Computed values

At the r²SCAN level, O3 Rb2 Te1 [P-3] shows a calculated minimum vertical gap between the valence and conduction bands of 4.11 eV.

According to an independent-particle absorption spectrum (r2SCAN, shifted to HSE06's gap), B2 Hg3 O6 [R-3c] has a birefringence value (Δn) at λ = 589 nm of 0.284, a n at 589 nm of 1.99 and a calculated optical absorption edge minus bandgap of 0.26 eV.

According to r²SCAN, beta-GaS has an ε_∞ of 5.55, a lowest Γ-point optical vibrational wavenumber of 16 cm-1 and a highest zone-centre vibrational frequency including the LO shift of 362 cm-1. When it is measured, the electronic permittivity is 5.3 (hexagonal, along c).

According to r²SCAN, Cu1 Lu1 Se3 Zn1 [Cmc21] has a D_calc of 6.60 g/cc, a formation energy ΔE_cp relative to the most competing phases of 92 meV per atom and an energy of cohesion of 3.98 eV/atom.

At the derived from HSE06 and from r2SCAN's bands with HSE06's correction to the gap (with spin-orbit coupling) level, Ge1 Mg1 Se4 Zn1 [I-4] (temperature: 300, carriers: holes, doping: 19) shows a calculated energy gap including spin-orbit interaction of 2.78 eV.

At the r²SCAN level, Cs1 Mo2 O8 Sb1 [Pccm] shows a ΔH_f of -1.99 eV/atom.

According to r²SCAN, F5 Rb1 Ti1 [Pmmn] has an ε_∞ of 2.33, a lowest Γ-point optical vibrational wavenumber of 41 cm-1, a highest zone-centre vibrational frequency including the LO shift of 758 cm-1, a lowest IR-active phonon frequency of 67 cm-1 and a zero-frequency birefringence of 4.35.

At the r²SCAN level, Cs1 K1 O4 W1 [Cmcm] shows a ΔH_f of -2.33 eV/atom.

According to HSE06, K2 O6 Sb1 Ta1 [P23] has a calculated minimum vertical gap between the valence and conduction bands of 4.96 eV.

According to r2SCAN+rVV10, Ra1 S3 Zr1 [Pnma] has a ΔH_f of -2.13 eV/atom.

At the r2SCAN+rVV10 level, SnICl [Pnma] shows a lowest Γ-point optical vibrational wavenumber of 21 cm-1, a highest zone-centre vibrational frequency including the LO shift of 248 cm-1 and a minimum principal static dielectric constant ε_s,min of 10.37.

At the r2SCAN+D4 level, F1 O1 Sb1 [P21/m] shows a magnetization M of 0.00 μB/atom.

At the r2SCAN+rVV10 level, Pb2CdO2Cl2 [C2/m] shows a D_calc of 6.99 g/cc, a formation energy ΔE_cp relative to the most competing phases of -33 meV per atom and an energy of cohesion of 3.70 eV/atom.

According to r2SCAN+rVV10, yellow TlI has a lowest Γ-point optical vibrational wavenumber of 24 cm-1, a highest zone-centre vibrational frequency including the LO shift of 95 cm-1 and a mean polar phonon frequency of 52 cm-1.

At the an independent-particle absorption spectrum with spin-orbit coupling (r2SCAN, with HSE06's shift) level, Br5 Ca2 Sb1 Sr2 [Immm] (gap: HSE06, wavelength: 589, thickness: 500) shows a calculated energy of the absorption threshold above the fundamental gap, including spin–orbit interaction of 0.00 eV, an index of refraction at λ = 589 nm with spin–orbit interaction of 2.31 and a birefringence at 589 nm with SOC of 0.377.

At the r2SCAN+rVV10 level, Ca1 La1 N1 [R3m] shows a ΔH_f of -0.97 eV/atom.

According to r2SCAN+rVV10, Br3 Li1 Nb2 O4 [Cmm2] has a D_calc of 4.49 g/cc and an energy of cohesion of 5.32 eV/atom.

At the r²SCAN level, Ag1 F3 Pb1 [R3c] shows a magnetization M of 0.00 μB/atom.

According to r2SCAN+rVV10, chalcopyrite ZnSiAs2 [I-42d] has a V/N of 21.2 Å3/atom.

At the r²SCAN level, Ag1 Na1 S4 Sc2 [C2/m] shows a formation energy ΔE_cp relative to the most competing phases of 14 meV per atom.

At the HSE06 level, beta-Bi2O3 shows a calculated minimum vertical gap between the valence and conduction bands of 2.68 eV. As measured, Bi2O3 (P-421c) has a band gap of 2.58 eV (β, tetragonal).

At the r²SCAN level, ordered Hf0.9Zr0.1 [P-6m2] shows a V/N of 22.5 Å3/atom.

According to r2SCAN+rVV10, Pt1 S1 Sn1 [P213] has a D_calc of 9.93 g/cc, a formation energy ΔE_cp relative to the most competing phases of -115 meV per atom and an energy of cohesion of 4.90 eV/atom. Measurements on Pt1 S1 Sn1 (orthorhombic) find a density of 10.06 g/cm³ (X-ray density).

At the r²SCAN level, ordered Ga0.5Al0.5Sb [R3m] shows a calculated Kane energy at the minimum direct band gap of 9.29 eV.